First-principles data

Within DFT (LDA), a Fe_Ga center (site 1 of 2) in InGaSe2 (space group P3m1) (1/8 substitution) is found to have a total magnetic moment per cell of 3.001 μB and a highest spin magnetic moment among all atomic sites of 2.851 μB.